According to DFT-HSE06, C_{i} in monoclinic O2Zr (charge +3, spin 1/2, about C1 symmetry, nucleus: O with 1 C at 1.35 Å and 3 Zr at 2.21 to 2.35 Å, 1.35 Å from the atom with the most spin) (remark: this charge is never the stable one) has a smallest-magnitude principal value of the ¹⁷O hyperfine tensor of -16.7 MHz, an intermediate-magnitude principal value of the ¹⁷O hyperfine tensor of -17.8 MHz, a largest-magnitude principal value of the ¹⁷O hyperfine tensor of -72.0 MHz and a core-polarization contribution to the ¹⁷O isotropic hyperfine coupling constant of 13.0 MHz.
At the DFT-HSE06 level, As_{O} in α-Al2O3 (charge 0, spin 1/2, about C2 symmetry, nucleus: O with 4 Al at 1.86 to 2.05 Å, 2.74 Å from the atom with the most spin, mean of 2 alike) shows a smallest-magnitude principal value of the ¹⁷O hyperfine tensor of -7.74 MHz, an intermediate-magnitude principal value of the ¹⁷O hyperfine tensor of -7.93 MHz, a largest-magnitude principal value of the ¹⁷O hyperfine tensor of -21.2 MHz and a core-polarization contribution to the ¹⁷O isotropic hyperfine coupling constant of 3.31 MHz.